First-principles data

When rhombohedral Sc2InC (space group R-3m, rhombohedral) is calculated with isotropic Eliashberg theory in PBEsol, the superconducting transition temperature from isotropic Eliashberg theory is 0.0 K.